DFT results

GeMn2Se6Ta (space group P3)
functional: r2SCAN+rVV10
V/N: 22.7 A^3/atom

Ta3AgSi (space group Pc)
functional: r²SCAN
V/N: 16.9 A^3/atom

C3Mn2V2 (space group R-3m)
functional: r²SCAN
V/N: 9.5 A^3/atom

AlAsNiSe (space group P-3m1)
functional: r2SCAN+rVV10
V/N: 20.2 A^3/atom

AlBe2Ge2N5 (space group P21)
functional: r²SCAN
V/N: 9.4 A^3/atom

As2Cs2Ni (space group P21/c)
functional: r²SCAN
V/N: 40.1 A^3/atom

NbSe3 (space group P21/m), no spin
functional: r2SCAN+rVV10
V/N: 21.4 A^3/atom

CrB-type ScSi
functional: r²SCAN
V/N: 18.1 A^3/atom

RhV4 (space group C2/m)
functional: r²SCAN
V/N: 13.2 A^3/atom

BaPd6S6Se2Ti (space group R-3)
functional: r²SCAN
V/N: 19.2 A^3/atom

Ag4CoS3 (space group Pca21)
functional: r2SCAN+rVV10
V/N: 18.2 A^3/atom

CuMn (space group P4/nmm)
functional: r²SCAN
V/N: 12.9 A^3/atom